Simulation summary

DFT-r2SCAN gives MoRu3Al2 [P4/mmm] a calculated band gap of 0.00 eV.
DFT-HSE06 gives a Si$_\text{P}$ center in BeGePAs [Cc] (1 in 8) a calculated widest DOS gap near the Fermi level E$_F$ of 0.846 eV and a calculated occupied-unoccupied gap of 0.000 eV.
PBEsol+D3(BJ) predicts that MgZnGa [P-6m2] has a density of states within about 0.2 eV of the Fermi energy of 0.320 states/eV per atom and a mean Fermi speed of 11.48 10⁵ m/s.
DFT-r2SCAN gives Nb$_2$ZrCN$_2$ [P-3m1] a density of states within about 0.4 eV of the Fermi energy of 0.372 states/eV per atom.
DFT-HSE06 gives HfLi$_2$Na$_2$O$_4$ [C2/m] a calculated widest DOS gap near the Fermi level E$_F$ of 4.921 eV and a calculated occupied-unoccupied gap of 4.921 eV.
r2SCAN+SOC gives GaZnAg [I4mm] a density of states within about 0.4 eV of the Fermi energy of 0.230 states/eV per atom.
DFT-r2SCAN predicts that Ba2Ca7 [P-31m] has a lattice parameter a of 7.036 Å, a lattice constant c of 9.970 Å, a D$_{calc}$ of 2.157 g cm⁻³, a mean nearest-neighbor separation of 3.961 Å and a shortest nearest-neighbor distance of 3.910 Å.
DFT-PBEsol gives InCu$_3$Se$_4$ [I-42m] a bulk modulus B of 72 GPa.
EAM (force field) gives Au$_2$Pt [P-3m1] an average volume per atom of 17.6 Å^3/atom.
optPBE-vdW gives Al substituting for Sn (9-fold site) in Ca2NiSn2 [C2/m] (1 in 12) (remark: doubtful: it includes the strain energy of another functional's geometry) a substitution energy of 0.83 eV.
DFT-r2SCAN predicts that a (100) slab of RuMg$_3$ [I4/mmm] (8.2 Å film) has a specific surface energy of 1.09 J/m2.
r2SCAN+rVV10 gives the (100) surface of Pb2SSe [Fmmm] (10.6 Å film) (remark: doubtful: it includes the strain energy of another functional's geometry) a specific surface energy of 0.67 J/m2.